GGA-PBEsol run on t-hafnium oxide finished: lowest optical phonon at the zone centre (negative if imaginary) = 78.07 cm⁻¹, mean electronic relative permittivity = 5.178, mean lattice thermal conductivity at 300 K = 4.266 W/(m K), lattice thermal conductivity across the c axis at 300 K = 4.644 W/(m K), lattice thermal conductivity along the c axis at 300 K = 3.510 W/(m K), mean lattice thermal conductivity at 300 K with a single isotope of each element = 4.269 W/(m K); vs measured: HfO2 (monoclinic, P21/c): thermal conductivity = 1.14 W/(m K); HfO2 (phase not stated): electronic permittivity = 4 (from refractive index squared), thermal conductivity = 1.7 W/(m K) (typical insulator ceramic)
AM05 run on Li₃As (lithium arsenide) (space group Fm3̄m, #225) finished: lowest optical phonon at the zone centre (negative if imaginary) = 206.8 cm⁻¹
HSE run on BaMgCu₂V₂O₈ (space group P3̄, #147) finished: lowest optical phonon at the zone centre (negative if imaginary) = 62.10 cm⁻¹
r²SCAN run on InGa₂BSb₄ (space group Pm, #6) finished: lowest optical phonon at the zone centre (negative if imaginary) = 34.94 cm⁻¹
GGA-PBEsol run on Nb₃C₂ (space group P4/mbm, #127) finished: lowest optical phonon at the zone centre (negative if imaginary) = 128.0 cm⁻¹
GGA-PBEsol run on GaAlAsSb (space group Pmm2, #25), under 3 GPa pressure finished: lowest optical phonon at the zone centre (negative if imaginary) = 55.51 cm⁻¹, mean lattice thermal conductivity at 300 K = 26.70 W/(m K), mean lattice thermal conductivity at 300 K with a single isotope of each element = 27.12 W/(m K)
PET-MAD-S 1.6 (machine-learned potential) run on Cd₄SnSe₅ (space group I4/mmm, #139), +2% axial strain along [110] at fixed cross-section finished: lowest optical phonon at the zone centre (negative if imaginary) = 29.57 cm⁻¹
GGA-PBEsol run on KHBr₂ (space group R3̄m, #166) finished: lowest optical phonon at the zone centre (negative if imaginary) = 53.66 cm⁻¹, mean electronic relative permittivity = 2.404, long-wavelength refractive index (mean over directions) = 1.551, birefringence (extraordinary less ordinary index) = 0.267
r²SCAN run on B₅N₃PAs (space group Imm2, #44), +1.5% biaxial strain parallel to (100) finished: lowest optical phonon at the zone centre (negative if imaginary) = 175.3 cm⁻¹, mean lattice thermal conductivity at 300 K = 55.33 W/(m K), mean lattice thermal conductivity at 300 K with a single isotope of each element = 57.40 W/(m K)
SevenNet-0 (machine-learned potential) run on LiGaSSe (space group I2₁2₁2₁, #24) finished: lowest optical phonon at the zone centre (negative if imaginary) = 81.20 cm⁻¹
PET-OMat-S (machine-learned potential) run on L12 MnNi₃ finished: lowest optical phonon at the zone centre (negative if imaginary) = 211.3 cm⁻¹
vdW-DF run on Rb3VO4 (space group P-43m) finished: lowest optical phonon at the zone centre (negative if imaginary) = 33.58 cm⁻¹
GGA-PBEsol run on Pb₂CdSn₂S₅ (space group R3̄m, #166) finished: lowest optical phonon at the zone centre (negative if imaginary) = 38.52 cm⁻¹
GGA-PBEsol run on Sr₂GeSe₄ (space group P2₁/m, #11) finished: lowest optical phonon at the zone centre (negative if imaginary) = -43.88 cm⁻¹
AM05 run on Al₂Se₅ (space group I4/m, #87) finished: lowest optical phonon at the zone centre (negative if imaginary) = 99.99 cm⁻¹, mean electronic relative permittivity = 9.501, long-wavelength refractive index (mean over directions) = 3.082, birefringence (extraordinary less ordinary index) = -0.749
r²SCAN run on KNaCd₂Bi₂ (space group P4mm, #99) finished: lowest optical phonon at the zone centre (negative if imaginary) = 25.06 cm⁻¹
r²SCAN run on ordered InP₀.₅Sb₀.₅ (space group P3m1, #156) finished: lowest optical phonon at the zone centre (negative if imaginary) = 29.13 cm⁻¹
r²SCAN run on RbFeF₆ (space group R3̄m, #166) finished: lowest optical phonon at the zone centre (negative if imaginary) = -40.38 cm⁻¹
GGA-PBEsol run on AlVO₄ (aluminum vanadate) (space group C2/m, #12) finished: lowest optical phonon at the zone centre (negative if imaginary) = 96.22 cm⁻¹, mean electronic relative permittivity = 4.131, long-wavelength refractive index (mean over directions) = 2.033
GGA-PBEsol run on Hg3Zn3SeTe5 (space group P3m1), at 1.5 GPa finished: lowest optical phonon at the zone centre (negative if imaginary) = 12.88 cm⁻¹
r²SCAN run on ordered Sn₀.₅Ge₀.₂₅Si₀.₂₅ (space group P6̄m2, #187) finished: lowest optical phonon at the zone centre (negative if imaginary) = 38.49 cm⁻¹
PET-OMat-S (machine-learned potential) run on Sr2YScNi4Zn2 (space group C222), on the lattice of Sr2YScPt4Zn2 finished: lowest optical phonon at the zone centre (negative if imaginary) = 38.81 cm⁻¹
r²SCAN run on CoMo₃ (space group Immm, #71), ε_[001] = -0.5%, uniaxial finished: lowest optical phonon at the zone centre (negative if imaginary) = 156.9 cm⁻¹
SevenNet-l3i5+D3(BJ) (machine-learned potential) run on Al₃B₃As₄Sb₂ (space group P3m1, #156), +0.75% biaxial strain parallel to (0001) finished: lowest optical phonon at the zone centre (negative if imaginary) = 33.97 cm⁻¹
GGA-PBEsol run on CaSnF₆ (space group P312, #149), under 8 GPa pressure finished: lowest optical phonon at the zone centre (negative if imaginary) = 50.81 cm⁻¹, mean electronic relative permittivity = 2.304, long-wavelength refractive index (mean over directions) = 1.518, birefringence (extraordinary less ordinary index) = 0.024
GGA-PBEsol run on GaAl3N4 (space group R-3m) finished: lowest optical phonon at the zone centre (negative if imaginary) = 149.8 cm⁻¹, mean lattice thermal conductivity at 300 K = 19.12 W/(m K), lattice thermal conductivity across the c axis at 300 K = 23.02 W/(m K), lattice thermal conductivity along the c axis at 300 K = 11.32 W/(m K), mean lattice thermal conductivity at 300 K with a single isotope of each element = 19.23 W/(m K)
GGA-PBEsol run on AgIr7 (space group P4/mmm) finished: lowest optical phonon at the zone centre (negative if imaginary) = 52.70 cm⁻¹
DFT-LDA run on RuRh₃ (space group Pmmm, #47) finished: lowest optical phonon at the zone centre (negative if imaginary) = 154.8 cm⁻¹
PET-OMAD-S (machine-learned potential) run on Hf₂PdCu (space group P4/mmm, #123) finished: lowest optical phonon at the zone centre (negative if imaginary) = 81.39 cm⁻¹
DFT-LDA run on CoTeI (space group Pmmn, #59) finished: lowest optical phonon at the zone centre (negative if imaginary) = 55.79 cm⁻¹
rev-vdW-DF2 run on ScLaPt2Al2 (space group P-3m1), at 12 GPa finished: lowest optical phonon at the zone centre (negative if imaginary) = 88.93 cm⁻¹
N12 run on CoSnSb (space group F4̄3m, #216) finished: lowest optical phonon at the zone centre (negative if imaginary) = 160.6 cm⁻¹